First-principles data

HSE predicts that Ba-Nb co-doped m-ZrO2 (P21/c), 3.12 cat% Ba and 6.25 cat% Nb (stress-free, one quasi-random Zr29Nb2BaO64 cell) has a mean static permittivity (at fixed strain) of 21.7, a lowest principal static permittivity (at fixed strain) of 17.5, a middle principal static permittivity (at fixed strain) of 22.8 and a highest principal static permittivity (at fixed strain) of 24.6. transition-state theory on rev-vdW-DF2//r2SCAN+rVV10 predicts that the reaction Mo(CO)6 → Mo(CO)5* + CO* at a full inhibitor layer of hexafluoroacetylacetone (enol) (bound by Hhfac → C5HO2F6* + ½ H2; 2.0 per nm²) on bare W(110) surface (1.48 nm² cell, gas at 10 Pa) (remark: not checked against measurements; from a constrained structure, not a true saddle; the inhibitors move aside, over an unknown barrier; the product can fall back, so it assumes a further step that takes 1 s; the top may be a constrained point on the way into the layer; with estimated vibrations) has a log10 of the net rate per site in s⁻¹, ignoring competing reactions (150 °C) of -7.1, a log10 of the net rate per site in s⁻¹, ignoring competing reactions (250 °C) of -8.7 and a log10 of the net rate per site in s⁻¹, ignoring competing reactions (350 °C) of -9.8. HSE06 on r2SCAN geometries predicts that an O atom (bonded to 1 In, 1 Ga and 1 Zn at 1.81 to 2.04 Å) in low-density non-crystalline InGaZnO4 (mass density 5.24 g/cm³) (defect-free, quenched sample 7) (remark: such values missed their lab check; a learned potential made the glass) has a quadrupole coupling C_Q of ¹⁷O of 5.96 MHz. detailed balance with unit sticking on r2SCAN+rVV10//rev-vdW-DF2 predicts that adsorbed O2 on Pt(111) (remark: the same calculation in rev-vdW-DF2 missed its lab check on binding energies) has a log10 of the desorption rate constant in s⁻¹ (200 °C) of 7.3, a log10 of the desorption rate constant in s⁻¹ (300 °C) of 8.9 and a log10 of the desorption rate constant in s⁻¹ (400 °C) of 10.1. HSE06 on r2SCAN+rVV10 geometries predicts that an unsupported 6-cation-layer (100) slab cleaved from ferroelectric o-Hf0.5Zr0.5O2 (Pca21) (polar axis c, Hf and Zr in alternate planes, with 1 HCl taken up on each face per 26 Å² cell) (remark: not checked against measurements; sensitive to the arrangement of H; the k-mesh can miss a band edge) has an electron affinity (from the bulk band edge, polarization's positive face) of 3.47 eV and an electron affinity (from the bulk band edge, polarization's negative face) of 3.70 eV. r²SCAN predicts that polar orthorhombic HfO2 (space group 29) with cation-site Lu at 6.25% and compensating O vacancies on 1.56% of the O sublattice ((001) film at 0% biaxial strain, one quasi-random Hf30Lu2O63 cell) (remark: not checked against measurements) has a lattice constant a of 5.255 Å, a lattice constant b of 5.041 Å and a lattice constant c of 5.083 Å. optB88-vdW//rev-vdW-DF2 predicts that the reaction Rh(acac)(cod)* → Rh(CH3C(O)CHC(CH2)O)(cod)* + H* on Rh(111) precovered with 1.3 acac per nm² (1.57 nm² cell, acac: acetylacetonate, cod: 1,5-cyclooctadiene) (remark: the same calculation in rev-vdW-DF2 missed its lab check on clean surfaces' barriers; any barrier to entering the layer is left out) has an energy of the transition state relative to the gas-phase reactant of -1.94 eV. ωB97M(2)//PBE0-D3(BJ) gives the gas-phase reaction [InMe2Br]2 → 2 InMe2Br a dissociation enthalpy at 298 K of 126.2 kJ/mol. rev-vdW-DF2 gives solid Al2(C5H10N)2H4 (C5H10N has SMILES C1CC[N-]CC1) (molecular crystal, space group P21/c, 2 formula units per primitive cell) a mean Al-N bond length of 1.966 Å, a shortest intermolecular H-H contact of 2.30 Å, a shortest intermolecular C-H contact of 3.00 Å, a shortest intermolecular C-C contact of 3.62 Å and a shortest intermolecular Al-C contact of 3.87 Å. r2SCAN+rVV10 predicts that an Al atom (bonded to 4 Mo of the surface) of the adsorbed product of the step AlMe* → Al* + Me* (earlier: AlMe3 monomer dissociates at its bond to Me, then the fragment gives Me to the face) on bare Mo(110) (coverage 0.89 per nm²) (remark: the product may have lower forms) has a shortest bond length Al-Mo (to the surface) of 2.55 Å, a longest bond length Al-Mo (to the surface) of 2.92 Å and a height above the adsorbate-free surface's top heavy atom of 1.9 Å. r2SCAN+rVV10 gives the reaction Si-H* + PH2(tBu) → Si-PH(tBu)* + H2 (PH2(tBu) = (tert-butyl)phosphine) on Si(100)-(2×1), with one H on each dimer atom (1.18 nm² cell) a length of the new P-Si bond in the product of 2.28 Å. RPBE//r2SCAN+rVV10 predicts that the reaction O-SiH2(NHtBu)* + H2O → O-SiH2(OH)* + tBuNH2 (co-reactant's ligand exchange; following O-H* + SiH2(NHtBu)2 → O-SiH2(NHtBu)* + tBuNH2; the grafted Si is bonded to one O of the surface) on amorphous SiO2 surface with an OH density of 4.1 nm⁻² (1.45 nm² cell) (remark: r2SCAN+rVV10 missed its lab check on barriers; a higher saddle may lie on the way; one patch of a glass that a learned potential made; the by-product is still bonded) has a reverse barrier (from the adsorbed products) of -0.11 eV. RPBE ΔSCF on r2SCAN+rVV10 geometries gives a C atom (bonded to 2 H and 2 C; C-C 1.52 Å) of gaseous butylamine (BuNH2) (isolated molecule) a core-level C 1s binding energy (from the vacuum level, calibrated to one measured line) of 290.53 eV and a core-level C 1s binding-energy shift (relative to C bonded to 4 H in gaseous CH4) of -0.31 eV. a collision-limit estimate on r2SCAN-D4//PBE0-D3(BJ) gives the gas-phase reaction PH2(nPr) → PH2 + nPr (remark: not checked against measurements) a log10 of an upper bound on the high-pressure rate constant in s⁻¹ (200 °C) of -10.0, a log10 of an upper bound on the high-pressure rate constant in s⁻¹ (300 °C) of -4.9 and a log10 of an upper bound on the high-pressure rate constant in s⁻¹ (400 °C) of -1.3. r2SCAN-D4//ωB97X-D3(BJ) gives gaseous SiMe2(CF3) (name: dimethyl(trifluoromethyl)silicon) (remark: this method's mean absolute error is over its lab check's limit) an adiabatic electron affinity of 1.53 eV. RPBE on rescaled r2SCAN geometries gives an unsupported (111) film with a thickness of 0.62 nm, made of nickel silicide NiSi2 [#225] (6 atomic layers, both faces Si-terminated and cut 0.78 Å above the next Ni layer, with 8 Cl atoms/nm² adsorbed in an ordered layer on the top face) (remark: not checked against measurements) an adsorption energy per Cl atom (against ½ Cl2, negative if bound, without zero-point energy) of -1.67 eV.